Calculated properties

| formula | space group | method | volume [Å³/atom] |
|---|---|---|---|
| TaBiSrBaO₆ | P2₁, no. 4 | HSE06 hybrid DFT | 15 |
| AuRa₃Li | P6̄m2, no. 187 | r2SCAN meta-GGA | 49 |